Boltzmann equation in r²SCAN+U, with Bi's mass set to 175 gives Lu7BiMo4O24 [P2] (temperature: 300, mass of: Bi, mass: 175.0) a relative coherence contribution to the lattice thermal conductivity at 300 K (BTE, r2SCAN+U, mass of one element modified) of 25.41 %, a 4ph share of the total scattering rate of heat-carrying phonons at 300 K (r2SCAN+U phonon BTE, mass substitution on one element) of 10.3 %, a κ-weighted median phonon MFP at 300 K with mass substitution on one element (Boltzmann transport, r2SCAN with Hubbard U) of 32.3 nm, a lattice thermal conductivity along the a axis at 300 K from the Boltzmann transport equation using r²SCAN+U, with the mass of one element altered of 2.17 W/mK, a lattice thermal conductivity along the b axis at 300 K (BTE, r2SCAN+U) with the atomic mass of one element modified of 2.67 W/mK and a lattice thermal conductivity along the c axis at 300 K (BTE, r2SCAN+U, one element's mass altered) of 2.13 W/mK.
Boltzmann equation in r²SCAN+U, with Cu's mass set to 4 gives LuCu6Ta7O22 [C2, monoclinic] (temperature: 300, mass of: Cu, mass: 4.0) a relative coherence contribution to the lattice thermal conductivity at 300 K (BTE, r2SCAN+U, mass of one element modified) of 32.53 %, a 4ph share of the total scattering rate of heat-carrying phonons at 300 K (r2SCAN+U phonon BTE, mass substitution on one element) of 9.6 %, a κ-weighted median phonon MFP at 300 K with mass substitution on one element (Boltzmann transport, r2SCAN with Hubbard U) of 10.6 nm, a lattice thermal conductivity along the a axis at 300 K from the Boltzmann transport equation using r²SCAN+U, with the mass of one element altered of 2.74 W/mK, a lattice thermal conductivity along the b axis at 300 K (BTE, r2SCAN+U) with the atomic mass of one element modified of 2.84 W/mK and a lattice thermal conductivity along the c axis at 300 K (BTE, r2SCAN+U, one element's mass altered) of 2.40 W/mK.
Boltzmann equation in r²SCAN+U, with Mg's mass set to 65.4 gives Pb3Mg2GeV2O12 [I41/acd] (temperature: 300, mass of: Mg, mass: 65.4) a relative coherence contribution to the lattice thermal conductivity at 300 K (BTE, r2SCAN+U, mass of one element modified) of 63.60 %, a 4ph share of the total scattering rate of heat-carrying phonons at 300 K (r2SCAN+U phonon BTE, mass substitution on one element) of 20.6 %, a κ-weighted median phonon MFP at 300 K with mass substitution on one element (Boltzmann transport, r2SCAN with Hubbard U) of 1.7 nm, a lattice thermal conductivity along the a axis at 300 K from the Boltzmann transport equation using r²SCAN+U, with the mass of one element altered of 0.94 W/mK, a lattice thermal conductivity along the b axis at 300 K (BTE, r2SCAN+U) with the atomic mass of one element modified of 0.94 W/mK and a lattice thermal conductivity along the c axis at 300 K (BTE, r2SCAN+U, one element's mass altered) of 0.88 W/mK.
Boltzmann equation in r²SCAN+U, with K's mass set to 12 predicts that KCuO2 [Cmcm, orthorhombic] (temperature: 300, mass of: K, mass: 12.0) has a relative coherence contribution to the lattice thermal conductivity at 300 K (BTE, r2SCAN+U, mass of one element modified) of 3.46 %, a 4ph share of the total scattering rate of heat-carrying phonons at 300 K (r2SCAN+U phonon BTE, mass substitution on one element) of 15.6 %, a κ-weighted median phonon MFP at 300 K with mass substitution on one element (Boltzmann transport, r2SCAN with Hubbard U) of 16.1 nm, a lattice thermal conductivity along the a axis at 300 K from the Boltzmann transport equation using r²SCAN+U, with the mass of one element altered of 2.38 W/mK, a lattice thermal conductivity along the b axis at 300 K (BTE, r2SCAN+U) with the atomic mass of one element modified of 4.08 W/mK and a lattice thermal conductivity along the c axis at 300 K (BTE, r2SCAN+U, one element's mass altered) of 17.38 W/mK.
Boltzmann equation in r²SCAN+U, with O's mass set to 48 predicts that delafossite CuRhO2 (temperature: 300, mass of: O, mass: 48.0) has a relative coherence contribution to the lattice thermal conductivity at 300 K (BTE, r2SCAN+U, mass of one element modified) of 0.20 %, a 4ph share of the total scattering rate of heat-carrying phonons at 300 K (r2SCAN+U phonon BTE, mass substitution on one element) of 19.9 %, a κ-weighted median phonon MFP at 300 K with mass substitution on one element (Boltzmann transport, r2SCAN with Hubbard U) of 66.4 nm, a lattice thermal conductivity along the a axis at 300 K from the Boltzmann transport equation using r²SCAN+U, with the mass of one element altered of 44.12 W/mK, a lattice thermal conductivity along the b axis at 300 K (BTE, r2SCAN+U) with the atomic mass of one element modified of 44.12 W/mK and a lattice thermal conductivity along the c axis at 300 K (BTE, r2SCAN+U, one element's mass altered) of 39.91 W/mK.
Boltzmann equation in r²SCAN+U, with Al's mass set to 45 gives delafossite CuAlO2 [R-3m, rhombohedral] (temperature: 300, grain: 20, mass of: Al, mass: 45.0) a relative coherence contribution to the lattice thermal conductivity at 300 K (BTE, r2SCAN+U, mass of one element modified) of 0.33 %, a 4ph share of the total scattering rate of heat-carrying phonons at 300 K (r2SCAN+U phonon BTE, mass substitution on one element) of 10.3 %, a κ-weighted median phonon MFP at 300 K with mass substitution on one element (Boltzmann transport, r2SCAN with Hubbard U) of 109.0 nm, a lattice thermal conductivity along the a axis at 300 K from the Boltzmann transport equation using r²SCAN+U, with the mass of one element altered of 46.22 W/mK, a lattice thermal conductivity along the b axis at 300 K (BTE, r2SCAN+U) with the atomic mass of one element modified of 46.22 W/mK and a lattice thermal conductivity along the c axis at 300 K (BTE, r2SCAN+U, one element's mass altered) of 72.88 W/mK.
Boltzmann equation in r²SCAN+U, with Co's mass set to 27 gives CuBe2CoO4 [P-3m1, trigonal] (temperature: 300, mass of: Co, mass: 27.0) a relative coherence contribution to the lattice thermal conductivity at 300 K (BTE, r2SCAN+U, mass of one element modified) of 0.14 %, a 4ph share of the total scattering rate of heat-carrying phonons at 300 K (r2SCAN+U phonon BTE, mass substitution on one element) of 6.2 %, a κ-weighted median phonon MFP at 300 K with mass substitution on one element (Boltzmann transport, r2SCAN with Hubbard U) of 78.5 nm, a lattice thermal conductivity along the a axis at 300 K from the Boltzmann transport equation using r²SCAN+U, with the mass of one element altered of 158.42 W/mK, a lattice thermal conductivity along the b axis at 300 K (BTE, r2SCAN+U) with the atomic mass of one element modified of 158.42 W/mK and a lattice thermal conductivity along the c axis at 300 K (BTE, r2SCAN+U, one element's mass altered) of 60.18 W/mK.
Boltzmann equation in r²SCAN+U, with Hf's mass set to 47.9 gives HfW3O8 [P3m1, trigonal] (temperature: 300, grain: 50, mass of: Hf, mass: 47.9) a relative coherence contribution to the lattice thermal conductivity at 300 K (BTE, r2SCAN+U, mass of one element modified) of 1.05 %, a 4ph share of the total scattering rate of heat-carrying phonons at 300 K (r2SCAN+U phonon BTE, mass substitution on one element) of 2.0 %, a κ-weighted median phonon MFP at 300 K with mass substitution on one element (Boltzmann transport, r2SCAN with Hubbard U) of 136.0 nm, a lattice thermal conductivity along the a axis at 300 K from the Boltzmann transport equation using r²SCAN+U, with the mass of one element altered of 20.72 W/mK, a lattice thermal conductivity along the b axis at 300 K (BTE, r2SCAN+U) with the atomic mass of one element modified of 20.72 W/mK and a lattice thermal conductivity along the c axis at 300 K (BTE, r2SCAN+U, one element's mass altered) of 13.71 W/mK.
Boltzmann equation in r²SCAN+U+rVV10, with Cu's mass set to 6.9 predicts that delafossite CuCoO2 [R-3m, rhombohedral] (temperature: 300, mass of: Cu, mass: 6.9) has a relative coherence contribution to the lattice thermal conductivity at 300 K (BTE, r2SCAN+U, mass of one element modified) of 0.00 %, a 4ph share of the total scattering rate of heat-carrying phonons at 300 K (r2SCAN+U phonon BTE, mass substitution on one element) of 8.0 %, a κ-weighted median phonon MFP at 300 K with mass substitution on one element (Boltzmann transport, r2SCAN with Hubbard U) of 170.1 nm, a lattice thermal conductivity along the a axis at 300 K from the Boltzmann transport equation using r²SCAN+U, with the mass of one element altered of 137.39 W/mK, a lattice thermal conductivity along the b axis at 300 K (BTE, r2SCAN+U) with the atomic mass of one element modified of 137.39 W/mK and a lattice thermal conductivity along the c axis at 300 K (BTE, r2SCAN+U, one element's mass altered) of 108.65 W/mK.
Boltzmann equation in r²SCAN+U, with Mg's mass set to 68 predicts that Cu2MgO4 [P2/m, monoclinic] (temperature: 300, mass of: Mg, mass: 68.0) has a relative coherence contribution to the lattice thermal conductivity at 300 K (BTE, r2SCAN+U, mass of one element modified) of 1.27 %, a 4ph share of the total scattering rate of heat-carrying phonons at 300 K (r2SCAN+U phonon BTE, mass substitution on one element) of 9.3 %, a κ-weighted median phonon MFP at 300 K with mass substitution on one element (Boltzmann transport, r2SCAN with Hubbard U) of 31.1 nm, a lattice thermal conductivity along the a axis at 300 K from the Boltzmann transport equation using r²SCAN+U, with the mass of one element altered of 7.28 W/mK, a lattice thermal conductivity along the b axis at 300 K (BTE, r2SCAN+U) with the atomic mass of one element modified of 41.12 W/mK and a lattice thermal conductivity along the c axis at 300 K (BTE, r2SCAN+U, one element's mass altered) of 7.55 W/mK.
Boltzmann equation in r²SCAN+U, with Pt's mass set to 54.9 predicts that Pt2TiO6 [P42/mnm, tetragonal] (temperature: 300, mass of: Pt, mass: 54.9) has a relative coherence contribution to the lattice thermal conductivity at 300 K (BTE, r2SCAN+U, mass of one element modified) of 1.65 %, a 4ph share of the total scattering rate of heat-carrying phonons at 300 K (r2SCAN+U phonon BTE, mass substitution on one element) of 7.2 %, a κ-weighted median phonon MFP at 300 K with mass substitution on one element (Boltzmann transport, r2SCAN with Hubbard U) of 68.3 nm, a lattice thermal conductivity along the a axis at 300 K from the Boltzmann transport equation using r²SCAN+U, with the mass of one element altered of 28.80 W/mK, a lattice thermal conductivity along the b axis at 300 K (BTE, r2SCAN+U) with the atomic mass of one element modified of 28.80 W/mK and a lattice thermal conductivity along the c axis at 300 K (BTE, r2SCAN+U, one element's mass altered) of 38.23 W/mK.
Boltzmann equation in r²SCAN+U, with Cs's mass set to 39.1 gives CsCuO [Cmcm] (temperature: 300, mass of: Cs, mass: 39.1) a relative coherence contribution to the lattice thermal conductivity at 300 K (BTE, r2SCAN+U, mass of one element modified) of 6.90 %, a 4ph share of the total scattering rate of heat-carrying phonons at 300 K (r2SCAN+U phonon BTE, mass substitution on one element) of 18.6 %, a κ-weighted median phonon MFP at 300 K with mass substitution on one element (Boltzmann transport, r2SCAN with Hubbard U) of 8.5 nm, a lattice thermal conductivity along the a axis at 300 K from the Boltzmann transport equation using r²SCAN+U, with the mass of one element altered of 1.47 W/mK, a lattice thermal conductivity along the b axis at 300 K (BTE, r2SCAN+U) with the atomic mass of one element modified of 1.19 W/mK and a lattice thermal conductivity along the c axis at 300 K (BTE, r2SCAN+U, one element's mass altered) of 3.28 W/mK.